Computed values

[r2SCAN+rVV10 with HSE06 band edges] SrTiO3(100) (Pm-3m) contacted by SiTe2(01-11) (P-3m1) (remark: this method failed a lab check: a barrier's change between two metals on one substrate): n-SBH = 0.92 eV, p-SBH = 2.41 eV
[r2SCAN+rVV10 with HSE06 band edges] CuPd(110) on AlN(10−10) (wurtzite structure): n-SBH = 3.46 eV
[r2SCAN+rVV10 with HSE06 band edges] Pm-3n Mo3Ga(100) on Pnma Sb2S3(100) (remark: this method failed a lab check: a barrier's change between two metals on one substrate): n-SBH = 0.89 eV, p-SBH = 0.90 eV
[r2SCAN+rVV10 with HSE06 band edges] LaAlO3(11-20) (R-3c) contacted by V8N(100) (P42/mnm) (remark: this method failed a lab check: a barrier's change between two metals on one substrate): n-SBH = 1.00 eV, p-SBH = 4.24 eV
[r2SCAN with HSE06 band edges] LuSi on top of Si(001), with interfacial P (remark: this method failed its lab check): n-SBH = 0.23 eV, p-SBH = 0.89 eV
[r2SCAN with HSE06 band edges] ScP on β-Ga2O3(100) (remark: this method failed its lab check): n-SBH = 0.02 eV, p-SBH = 4.17 eV
[r2SCAN+rVV10 with HSE06 band edges] Pt(001) on MgSiN2(100) (β-NaFeO2 structure): n-SBH = 3.75 eV
[r2SCAN with hybrid band edges] a-Y0.7Zr0.3O1.65–GaN interface (remark: a learned potential made the glass; this method failed a lab check: barrier for electrons): conduction band offset of Y0.7Zr0.3O1.65 with respect to GaN = 1.607 eV
[r2SCAN+rVV10 with HSE06 band edges] Fe(110)/ZrSiO4(101): n-SBH = 2.49 eV
[r2SCAN+rVV10 with HSE06 band edges] Bi(0001)/ML PtSe2 (remark: this method failed a lab check: a barrier's change between two contacts, against spectra): n-SBH = 0.401 eV, p-SBH = 1.341 eV
[r2SCAN with HSE06 band edges] Hf5Ga3 on AlGaAs2(001) (remark: this method failed its lab check): n-SBH = 0.80 eV, p-SBH = 0.94 eV
[r2SCAN+rVV10 with HSE06 band edges] AlInAs2(112) (P-4m2) [zincblende (110)] contacted by WN(10-10) (P-6m2) (remark: this method failed a lab check: a barrier's change between two metals on one substrate): n-SBH = 0.65 eV, p-SBH = 0.75 eV
[r2SCAN with HSE06 band edges] NiGe on top of ZnO(0001) (remark: this method failed its lab check): n-SBH = 0.23 eV, p-SBH = 2.27 eV
[r2SCAN+rVV10 with HSE06 band edges] Te3SeO8(001) (P-1) contacted by Ru7B3(11-20) (P63mc) (remark: this method failed a lab check: a barrier's change between two metals on one substrate): n-SBH = 1.58 eV, p-SBH = 2.33 eV
[r2SCAN+rVV10 with HSE06 band edges] LaVO4(010) (P21/c) contacted by PrH2(111) (Fm-3m) (remark: this method failed a lab check: a barrier's change between two metals on one substrate; 4f levels left out): n-SBH = 0.59 eV, p-SBH = 4.52 eV
[r2SCAN with HSE06 band edges] Mo3Si on top of Ge(110): n-SBH = 0.46 eV, p-SBH = 0.20 eV